Calculated properties

Calculations on polar o-HfO₂ (011) (bulk Pmn2_1, free-standing slab, 5 cation layers) (indexed on a 3.4 × 5.1 × 3.8 Å cell, 1 HF adsorbed on each face per 43 Å² cell, faces labelled by the as-cut polarization) with r²SCAN+rVV10 (remark: not checked against measurements; the film left that phase as it relaxed, and what it became depends on the search) yield a slab energy in excess of the bulk crystal and free HF at 0 K, divided by the total area of both surfaces of 0.362 J m⁻² and a ΔE vs. bulk m-phase (P21/c) and free HF at 0 K of 208.2 meV per cation.

Calculations on SiH2I adsorbed on Si-terminated NbSi2(10-12) precovered with 13.7 Si per nm² (1.53 nm² cell) with rev-vdW-DF2 (remark: the layer has a lower arrangement that the search missed) yield a shortest bond between an Si atom of the adsorbate and an Si atom of the surface of 2.35 Å, a d_max(Si-H) within the adsorbate of 1.50 Å and an intra-adsorbate Si–I bond length of 2.49 Å.

With DFT-r2SCAN, we obtain for an O atom (bonded to 2 In, 1 Ga and 1 Zn; 3.10 Å from the defect) at an O vacancy holding one H (charge +1; as H on metal; the missing O was bonded to 2 In and 2 Ga; nearest metals Ga at 1.9 Å, In at 2.3 Å, Ga at 2.5 Å, In at 2.8 Å and Ga at 3.6 Å) in amorphous phase of In-Ga-Zn-O with 2:3:1 cation stoichiometry (remark: not checked against measurements; a learned potential made the glass; without the cell's charged background, about 0.2 eV higher per unit of positive charge; with the core hole its sign may differ) an initial-state O 1s core-level binding energy shift relative to the O average in the defect-free film of -0.40 eV and an O 1s binding energy shift in the initial-state approximation, relative to the same atom without the defect of 0.15 eV.

Calculations on an O atom (bonded to 2 In and 2 Zn; 3.85 Å from the defect) at interstitial H (charge -1; as H on metal; nearest metals Zn at 1.6 Å, In at 2.0 Å, In at 3.3 Å, In at 3.3 Å and Zn at 3.4 Å) in amorphous phase of In-Ga-Zn-O with 5:1:6 cation stoichiometry with HSE06 on r²SCAN geometries (remark: such values missed their lab check; a learned potential made the glass; usually not the lowest form at this charge) yield an electric quadrupole coupling constant C_Q of the O-17 nucleus of -2.67 MHz.

Calculations on neutral Si–N hydrolysis of SiF₃-NHSiH₃ (Si3N4 cluster model) in water (model with 4 extra explicit waters, reacting associatively in pure water) with r²SCAN-D4/SMD//B3LYP-D4 (remark: this method missed its lab check) yield a relative Gibbs energy of the pre-reactive complex (25 °C, separated reactants as zero) of 19.5 kJ mol⁻¹, a relative Gibbs energy of intermediate 1 (adduct, 25 °C, separated reactants = 0) of 1.0 kJ mol⁻¹, a ΔG(IM2) relative to isolated reactants (adduct, T = 25 °C) of -2.9 kJ mol⁻¹, a ΔG‡ for H transfer via TS3 measured from the separated reactants at 25 °C of -3.0 kJ mol⁻¹, a Gibbs energy ΔG at 25 °C of the third intermediate (an adduct) referenced to infinitely separated reactants of -16.1 kJ mol⁻¹ and a Gibbs free energy of the product complex relative to the separated reactants at 25 °C of -48.9 kJ mol⁻¹.

With r²SCAN+rVV10, we obtain for a substrate-free (010) film of beta-Ga₂O₃ (C2/m) made up of 10 cationic layers (Miller indices referred to a 12.2 × 3.0 × 5.8 Å cell, 3 NH₃ adsorbed per 69 Å² surface cell on each side) (remark: not checked against measurements; sensitive to the arrangement of H) a vacuum-level difference ΔE_vac between the two sides (absolute value) of 0.00 eV.

Calculations on a Ga atom (bonded to 5 O; to 4 O without the defect; 2.34 Å from the defect) at interstitial H (charge +1; as a hydroxyl; nearest metals Ga at 2.3 Å, Ga at 2.4 Å, Ga at 2.7 Å, Ga at 3.0 Å and Ga at 3.0 Å) in amorphous In-Ga-Zn oxide (In:Ga:Zn = 1:4:1) with LAK on r²SCAN geometries (remark: such values missed their lab check; a learned potential made the glass) yield a C_Q (e²qQ/h) of ⁷¹Ga of -32.9 MHz.

Calculations on Ta(CH₃O)₄* → Ta(CH₃O)₃* + CH₃O* on the N-terminated ε-TaN(10-11) surface with optB88-vdW//rev-vdW-DF2 (remark: this method puts whole depositions too far uphill) yield a ΔE_r (each adsorbed species calculated separately) of -0.23 eV.

With r²SCAN with half a core hole, we obtain for an O atom (of a hydroxyl; neighbours In at 2.26 Å (which has 6 O), In at 2.30 Å (5 O), In at 2.33 Å (6 O); H at 1.007 Å; 1.01 Å from the defect) at interstitial H (charge +1; as a hydroxyl; nearest metals In at 2.6 Å, In at 2.7 Å, In at 2.8 Å, In at 2.9 Å and In at 3.0 Å) in amorphous In-Zn-O with In:Zn = 5:1 (remark: such values missed their lab check; a learned potential made the glass) an O K-edge XANES onset shift (same atom, with defect minus without) of 1.98 eV and an O K-edge absorption centroid shift relative to the same atom without the defect of 1.69 eV.

Calculations on a C atom (bonded to 3 H and Si) of intact adsorbed SiMeCl3 on (2×2)-O/Ru(0001) (0.25 ML, hcp hollow) (θ = 0.99 nm⁻²) with r²SCAN on r²SCAN+rVV10 geometries (remark: at best metastable, as a reacted form is lower) yield an atoms-in-molecules (AIM) charge on C in the ground state of -0.81 e, a Bader charge of C with the core hole (hole charge included) of -1.46 e and a ΔN_Bader of the adsorbate (core-hole state minus ground state, overestimates charge transfer) of 0.30.

Calculations on Ta(110)-supported Fe4 cluster (lowest-energy flat-lying configuration) with r²SCAN+rVV10 yield a minimum Fe–Fe distance within the cluster of 2.56 Å, a closest contact with a surface Ta atom of 2.43 Å, a net atomic charge summed over the cluster, Bader method of -1.11 e, a net Hirshfeld spin moment of the cluster of 11.2 μB and a binding energy of the cluster to the surface, relative to the free cluster in the same frozen geometry (positive if bound) of 12.09 eV.

Calculations on an isolated [0001] nanowire with a diameter of 0.59 nm, made of Ni₂Al₃ (P-3m1) (periodic Al₆Ni₄ cell of 10 atoms, current parallel to the wire, at 300 K) with RPBE on rescaled r²SCAN geometries (remark: not checked against measurements; gapped, so only thermal carriers conduct and the value is very unsure) yield a ballistic Landauer conductance of 0.319 G₀, a specific ballistic conductance G_b/A of 0.0863 ×10¹⁵ S/m², a ballistic conductance per unit area normalised by its bulk value of 0.192 and a conductivity ratio σ/σ_bulk assuming equal, constant relaxation times of 0.0633.

With r²SCAN+rVV10, we obtain for the ligand transfer F* + B(CH3)3 → CH3* + BF(CH3)2, which hands CH3 to a top Mg atom (originally bonded to 5 F) on (110) MgF₂ (1.58 nm² surface cell) a QTAIM charge of the reacting Mg atom in the transition state of 1.77 e, a QTAIM charge of the reacting F atom in the transition state of -0.89 e, a QTAIM charge of the reacting B atom in the transition state of 2.07 e and a QTAIM charge of the reacting C atom in the transition state of -0.50 e.

Calculations on an N atom (in C7H14HfN3; bonded to 2 C and Hf; accepting an H bond from O) of the adsorbed product of the step O-Hf(C5H5)(NMe2)2* + N2H4 → O-Hf(C5H5)(NMe2)(NHNH2)* + HNMe2 (earlier: HfCp(NMe2)3 binds at O-H and loses NMe2 as HNMe2) on α-cristobalite SiO₂(101) surface with 4.9 single silanol groups per nm² (θ = 0.61 nm⁻²) with HSE06 ΔSCF on r²SCAN+rVV10 geometries (remark: its lab check passed, but had no case like this; the product may have lower forms) yield a N 1s binding energy (referenced to the vacuum level of the adsorbate-free surface, calibrated to one measured line) of 403.60 eV.

Calculations on layered hexagonal phase of AlN containing zinc at 16.7% and zirconium at 16.7% of the cation sites, constrained to stay flat (epitaxially strained to the (0001) plane of the wurtzite phase at +1% biaxial strain, single Al₃₂Zn₈Zr₈N₄₈ SQS) with DFT (LDA) (remark: not checked against measurements) yield an energy relative to the wurtzite film of 223.1 meV per formula unit.

Calculations on gaseous Co(iPr-amd)2⁻ (triplet, anion of: bis(N,N'-diisopropylacetamidinato)cobalt) with ωB97X-D3(BJ) (remark: the ion is at best metastable) yield a Co Hirshfeld charge of 0.08 e, a least positive Hirshfeld charge on one N,N'-diisopropylacetamidinato ligand of -0.55 e, a most positive Hirshfeld charge on one N,N'-diisopropylacetamidinato ligand of -0.53 e, an integrated spin density on the Co atom (Hirshfeld partitioning) of 1.92 and a Hirshfeld spin population on each N,N'-diisopropylacetamidinato ligand of 0.04.